First-principles data

At the r²SCAN level, substitutional lithium on the boron site in chalcopyrite CuBSe2 (1 out of 10) shows a cell parameter a of 5.294 Å, a cell length c of 9.872 Å, a mean dopant-site bond length (CN = 4) of 2.353 Å and a relative variation of the volume per atom of 2.326 %. According to r²SCAN, W substituting for Sn in L12 Ni3Sn (space group Pm-3m) (1 in 8) has a cell parameter a of 3.676 Å, a mean dopant-site bond length (CN = 12) of 2.532 Å and a relative variation of the volume per atom of -1.019 %. According to r²SCAN+D3(BJ), substitutional arsenic on the selenium site (next to 3 Hf) in PtHf2S4Se2 (space group P3m1, No. 156) (As doping level: 12.5%) has a cell parameter a of 3.637 Å, a cell length c of 17.25 Å, a mean dopant-site bond length (CN = 3) of 2.671 Å and a relative variation of the volume per atom of -0.890 %. At the r²SCAN level, substitutional tellurium on the antimony site (site 1 of 3) in In8P5Sb3 (space group Pm, No. 6) (1 out of 6) shows a cell parameter a of 8.744 Å, a b of 4.368 Å, a cell length c of 12.32 Å, a mean dopant-site bond length (CN = 4) of 2.884 Å and a relative variation of the volume per atom of 1.008 %. According to PBEsol, La4B2N5 (space group C2/m, No. 12) has a cell parameter a of 12.53 Å, a b of 3.640 Å, a cell length c of 9.090 Å, a crystal density of 6.722 g/cm³, a mean distance to the closest neighbouring atom of 1.939 Å and a cell angle beta (conventional cell) of 129.5 °. At the PBEsol level, substitutional nickel on the palladium site (next to 6 In and 3 U) in InPdU (space group P-62m, No. 189) (Ni doping level: 11.1%) shows a cell parameter a of 7.152 Å, a cell length c of 4.193 Å, a mean dopant-site bond length (CN = 9) of 2.787 Å and a relative variation of the volume per atom of -1.023 %. According to r²SCAN+D3(BJ), substitutional selenium on the tellurium site (site 5 of 7) in Bi2Sb4S2Te7 (space group P3m1, No. 156) (1 out of 21) (remark: doubtful: the cells may differ in a second way, such as a distortion that only some of them made, so their differences needn't come from the stated change) has a cell parameter a of 4.241 Å, a cell length c of 30.48 Å, a mean dopant-site bond length (CN = 6) of 3.114 Å and a relative variation of the volume per atom of 0.758 %. At the r²SCAN level, substitutional bromine on the tellurium site in kesterite-type ZnCu2GeTe4 (1 out of 16) shows a cell parameter a of 6.002 Å, a cell length c of 12.11 Å, a mean dopant-site bond length (CN = 4) of 2.714 Å and a relative variation of the volume per atom of 0.216 %. According to r²SCAN, substitutional copper on the silver site in AlAgO2 (space group P6_3/mmc, No. 194) (1 out of 8) has a cell parameter a of 2.875 Å, a cell length c of 12.14 Å, a mean dopant-site bond length (CN = 2) of 1.950 Å and a relative variation of the volume per atom of -1.274 %. At the r²SCAN level, substitutional calcium on the strontium site in Sn4InCu3Sr2 (space group C222, No. 21) (1 out of 6) shows a cell parameter a of 6.314 Å, a b of 6.324 Å, a cell length c of 11.67 Å, a mean dopant-site bond length (CN = 16) of 3.530 Å and a relative variation of the volume per atom of -0.823 %. At the r²SCAN level, Ni substituting for Ir (site 1 of 3) in Ca2Ir4InGe3 (space group C222) (1 in 12) shows a cell parameter a of 5.930 Å, a b of 5.912 Å, a cell length c of 10.59 Å, a mean dopant-site bond length (CN = 4) of 2.429 Å and a relative variation of the volume per atom of -0.611 %. According to r²SCAN, Ga6PdRu5 (space group Immm, No. 71) has a cell parameter a of 4.246 Å, a b of 6.024 Å, a cell length c of 12.75 Å, a crystal density of 10.49 g/cm³, a mean distance to the closest neighbouring atom of 2.568 Å and a minimum nearest-neighbour distance of 2.559 Å. At the r²SCAN level, substitutional silicon on the boron site in CsB3H3 (space group Fm-3m, No. 225) (1 out of 24) shows a cell parameter a of 9.624 Å and a relative variation of the volume per atom of 1.863 %. At the r²SCAN level, Sc substituting for Ti in ilmenite NiTiO3 (space group R-3) (1 in 8) (remark: not the ground state) shows a cell parameter a of 5.043 Å, a cell length c of 13.67 Å, a mean dopant-site bond length (CN = 6) of 2.102 Å and a relative variation of the volume per atom of 0.344 %. At the r²SCAN level, substitutional boron on the phosphorus site in IrZrP (space group Pnma, No. 62) (1 out of 8) shows a cell parameter a of 6.508 Å, a b of 3.811 Å, a cell length c of 7.345 Å, a mean dopant-site bond length (CN = 9) of 2.540 Å and a relative variation of the volume per atom of -1.272 %. According to r²SCAN, substitutional silicon on the carbon site (next to 4 Mo and 2 W) in MoWC2 (space group Imm2, No. 44) (1 out of 16) has a cell parameter a of 2.936 Å, a b of 11.44 Å, a cell length c of 5.087 Å, a mean dopant-site bond length (CN = 6) of 2.320 Å and a relative variation of the volume per atom of 2.880 %.